r²SCAN+D3(BJ) gives orthorhombic Sb$_{2}$Te$_{3}$ [No. 42] a crystallographic density D$_{x}$ of 6.207 g/cm^3, a ⟨d$_{NN}$⟩ of 3.027 angstrom, a length of lattice vector a of 4.269 angstrom, a lattice parameter b of 21.46 angstrom, a cell length c of 7.315 angstrom and an average of the 6 shortest interatomic distances from the Sb site of 3.090 angstrom. Experiment gives Sb2Te3 (R-3m) a density of 6.5 g/cm³ (300 K).

HSE06 gives tetragonal GaAl$_{4}$P$_{5}$ [No. 119] a crystallographic density D$_{x}$ of 2.701 g/cm^3, a ⟨d$_{NN}$⟩ of 2.367 angstrom, a length of lattice vector a of 3.868 angstrom, a cell length c of 27.33 angstrom and an average of the 4 shortest interatomic distances from the P site of 2.368 angstrom.

PBEsol gives cubic SrCu$_{4}$Sn [No. 216] a crystallographic density D$_{x}$ of 7.864 g/cm^3, a ⟨d$_{NN}$⟩ of 2.721 angstrom, a length of lattice vector a of 7.300 angstrom and an average of the 6 shortest interatomic distances from the Cu site of 2.581 angstrom.

HSE06 predicts that sphalerite-type CdSe (+0.8% biaxial strain parallel to (110)) has a crystallographic density D$_{x}$ of 5.424 g/cm^3, a ⟨d$_{NN}$⟩ of 2.667 angstrom, a shortest Se nearest-neighbour distance of 2.667 angstrom, a longest Se–neighbour distance in the first coordination sphere of 2.673 angstrom and a strain component in the direction normal to (110) of -0.748 %. Experimentally, unstrained CdSe (zincblende, F-43m) has a density of 5.74 g/cm³ (300 K).

r2SCAN gives orthorhombic Y$_{4}$AsSb$_{2}$Se [No. 65] a crystallographic density D$_{x}$ of 5.727 g/cm^3 and a ⟨d$_{NN}$⟩ of 2.982 angstrom.

r2SCAN gives CsIBr6 [C2/m] a crystallographic density D$_{x}$ of 3.730 g/cm^3, a ⟨d$_{NN}$⟩ of 2.656 angstrom, a length of lattice vector a of 9.058 angstrom, a lattice parameter b of 11.66 angstrom, a cell length c of 6.512 angstrom and a conventional unit cell angle β of 107.0 °.

r2SCAN gives orthorhombic Ca$_{2}$AgAuAs$_{2}$ [No. 38] a crystallographic density D$_{x}$ of 6.603 g/cm^3, a ⟨d$_{NN}$⟩ of 2.776 angstrom, a length of lattice vector a of 7.906 angstrom, a lattice parameter b of 8.863 angstrom and a cell length c of 15.36 angstrom.

PBEsol gives Pt4Cu3 [I4/mmm] a crystallographic density D$_{x}$ of 17.08 g/cm^3, a ⟨d$_{NN}$⟩ of 2.578 angstrom, a length of lattice vector a of 2.734 angstrom, a cell length c of 25.25 angstrom and a mean radius of the first coordination shell around the platinum site of 2.737 angstrom.

PBEsol predicts that orthorhombic CoPtZnO$_{4}$ [No. 74] has a crystallographic density D$_{x}$ of 8.329 g/cm^3, a ⟨d$_{NN}$⟩ of 1.997 angstrom, a length of lattice vector a of 5.687 angstrom, a lattice parameter b of 6.171 angstrom and an average of the 6 shortest interatomic distances from the Pt site of 2.029 angstrom.

r²SCAN+rVV10 predicts that rhombohedral As$_{4}$S$_{3}$ [No. 166] has a crystallographic density D$_{x}$ of 4.369 g/cm^3, a ⟨d$_{NN}$⟩ of 2.517 angstrom, a length of lattice vector a of 3.619 angstrom and a mean radius of the first coordination shell around the arsenic site of 2.552 angstrom. In the lab, As4S3 (dimorphite I, Pnma) shows a density of 3.51 g/cm³.

PBEsol gives cubic ZnRhTe [No. 216] a crystallographic density D$_{x}$ of 8.688 g/cm^3, a ⟨d$_{NN}$⟩ of 2.638 angstrom, a length of lattice vector a of 6.093 angstrom and an average of the 4 shortest interatomic distances from the Zn site of 2.638 angstrom.

r2SCAN predicts that Hf2Co7 [C2/m] has a crystallographic density D$_{x}$ of 11.07 g/cm^3 and a conventional unit cell angle β of 106.2 °.

r²SCAN+rVV10 predicts that PtSe2 [P63/mmc] has a crystallographic density D$_{x}$ of 9.295 g/cm^3, a ⟨d$_{NN}$⟩ of 2.557 angstrom, a length of lattice vector a of 3.600 angstrom, a cell length c of 11.24 angstrom and a minimum distance from Pt to any other atom of 2.557 angstrom. Experiment gives PtSe2 (P-3m1) a density of 9.53 g/cm³.

r2SCAN gives orthorhombic HfTi$_{2}$SiO$_{8}$ [No. 59] a crystallographic density D$_{x}$ of 5.815 g/cm^3, a ⟨d$_{NN}$⟩ of 1.870 angstrom, a length of lattice vector a of 6.409 angstrom, a lattice parameter b of 6.463 angstrom, a cell length c of 5.933 angstrom and an average of the 6 shortest interatomic distances from the Ti site of 1.972 angstrom.

r2SCAN predicts that L21 TiFe$_{2}$Ga (-0.75% biaxial strain parallel to (001)) (remark: doubtful) has a crystallographic density D$_{x}$ of 7.172 g/cm^3, a ⟨d$_{NN}$⟩ of 2.591 angstrom, a shortest Ti nearest-neighbour distance of 2.591 angstrom, a longest Ti–neighbour distance in the first coordination sphere of 2.591 angstrom and a strain component in the direction normal to (001) of 8.102 %.

PBEsol predicts that CdZn5S5Se [P3m1] has a crystallographic density D$_{x}$ of 4.550 g/cm^3, a ⟨d$_{NN}$⟩ of 2.346 angstrom, a length of lattice vector a of 3.864 angstrom, a cell length c of 19.15 angstrom and an average of the 4 shortest interatomic distances from the Cd site of 2.481 angstrom.

r2SCAN gives W2CrMo [P4/mmm] a crystallographic density D$_{x}$ of 14.49 g/cm^3, a ⟨d$_{NN}$⟩ of 2.677 angstrom, a length of lattice vector a of 4.368 angstrom, a cell length c of 3.097 angstrom and an average of the 8 shortest interatomic distances from the W site of 2.677 angstrom.

r2SCAN predicts that monoclinic Ir$_{2}$Pt$_{2}$Cu$_{3}$ [No. 12] has a crystallographic density D$_{x}$ of 16.87 g/cm^3, a ⟨d$_{NN}$⟩ of 2.612 angstrom, a length of lattice vector a of 11.51 angstrom, a lattice parameter b of 2.707 angstrom, a cell length c of 6.595 angstrom and a conventional unit cell angle β of 112.3 °.

PBEsol predicts that tetragonal Co$_{3}$AgAu$_{3}$ [No. 107] has a crystallographic density D$_{x}$ of 14.63 g/cm^3, a ⟨d$_{NN}$⟩ of 2.590 angstrom, a length of lattice vector a of 2.796 angstrom, a cell length c of 25.42 angstrom and an average of the 12 shortest interatomic distances from the Au site of 2.826 angstrom.

PBEsol gives tetragonal ZrRu$_{2}$N [No. 129] a crystallographic density D$_{x}$ of 9.875 g/cm^3, a ⟨d$_{NN}$⟩ of 2.255 angstrom, a length of lattice vector a of 3.153 angstrom, a cell length c of 10.40 angstrom and a mean radius of the first coordination shell around the ruthenium site of 2.545 angstrom.

r2SCAN gives rhombohedral Sc$_{3}$Hf$_{2}$N$_{4}$ [No. 166] a crystallographic density D$_{x}$ of 7.826 g/cm^3, a ⟨d$_{NN}$⟩ of 2.240 angstrom, a length of lattice vector a of 3.198 angstrom, a cell length c of 39.38 angstrom and an average of the 6 shortest interatomic distances from the Hf site of 2.253 angstrom.

HSE06 predicts that orthorhombic BaSrMgS$_{2}$I$_{2}$ [No. 65] has a crystallographic density D$_{x}$ of 4.370 g/cm^3, a ⟨d$_{NN}$⟩ of 2.869 angstrom, a length of lattice vector a of 7.016 angstrom, a lattice parameter b of 17.52 angstrom and a cell length c of 7.013 angstrom.

PBEsol gives triclinic CuClI [No. 1] (P1 ordering, 50% unlike pairs) a crystallographic density D$_{x}$ of 4.765 g/cm^3, a ⟨d$_{NN}$⟩ of 2.377 angstrom, a length of lattice vector a of 6.432 angstrom, a lattice parameter b of 7.040 angstrom and a cell length c of 8.042 angstrom.

r2SCAN gives tetragonal MgLa$_{2}$CoAu [No. 123] a crystallographic density D$_{x}$ of 7.171 g/cm^3, a ⟨d$_{NN}$⟩ of 2.717 angstrom, a length of lattice vector a of 5.133 angstrom, a cell length c of 4.903 angstrom and an average of the 12 shortest interatomic distances from the Au site of 3.576 angstrom.

PBEsol predicts that hexagonal BaNiS$_{3}$ [No. 194] has a crystallographic density D$_{x}$ of 4.740 g/cm^3, a ⟨d$_{NN}$⟩ of 2.459 angstrom, a length of lattice vector a of 6.450 angstrom, a cell length c of 5.683 angstrom and an average of the 2 shortest interatomic distances from the S site of 2.267 angstrom.

PBEsol gives orthorhombic Fe$_{3}$Pt$_{4}$In [No. 47] a crystallographic density D$_{x}$ of 15.34 g/cm^3, a ⟨d$_{NN}$⟩ of 2.645 angstrom, a length of lattice vector a of 3.793 angstrom, a lattice parameter b of 3.899 angstrom, a cell length c of 7.779 angstrom and an average of the 12 shortest interatomic distances from the In site of 2.793 angstrom.

r2SCAN gives Co2CuAl4 [C2/m] a crystallographic density D$_{x}$ of 5.089 g/cm^3, a ⟨d$_{NN}$⟩ of 2.436 angstrom, a length of lattice vector a of 10.31 angstrom, a lattice parameter b of 2.752 angstrom, a cell length c of 6.655 angstrom and a conventional unit cell angle β of 91.92 °.

r2SCAN predicts that tetragonal Hf$_{2}$CrIr [No. 123] has a crystallographic density D$_{x}$ of 14.67 g/cm^3, a ⟨d$_{NN}$⟩ of 2.801 angstrom, a length of lattice vector a of 3.236 angstrom, a cell length c of 6.501 angstrom and an average of the 14 shortest interatomic distances from the Ir site of 2.999 angstrom.

HSE06 predicts that monoclinic MgBeZn$_{2}$Se$_{4}$ [No. 5] has a crystallographic density D$_{x}$ of 4.496 g/cm^3 and a ⟨d$_{NN}$⟩ of 2.347 angstrom.

r2SCAN predicts that cubic HfMnCoRh [No. 216] (-0.5% axial strain in the [001] direction) has a crystallographic density D$_{x}$ of 11.06 g/cm^3, a ⟨d$_{NN}$⟩ of 2.681 angstrom, a shortest Hf nearest-neighbour distance of 2.681 angstrom, a longest Hf–neighbour distance in the first coordination sphere of 2.681 angstrom and an average transverse strain of 0.197 %.

HSE06 gives trigonal Pb$_{2}$Hg$_{2}$SSe$_{3}$ [No. 156] a crystallographic density D$_{x}$ of 6.749 g/cm^3, a ⟨d$_{NN}$⟩ of 2.721 angstrom, a length of lattice vector a of 4.303 angstrom, a cell length c of 16.64 angstrom and an average of the 4 shortest interatomic distances from the Hg site of 2.653 angstrom.

r2SCAN gives rhombohedral CaBi$_{2}$GeO$_{6}$ [No. 146] a crystallographic density D$_{x}$ of 7.656 g/cm^3, a ⟨d$_{NN}$⟩ of 2.033 angstrom, a length of lattice vector a of 5.734 angstrom, a cell length c of 14.32 angstrom and an average of the 3 shortest interatomic distances from the Ge site of 1.892 angstrom.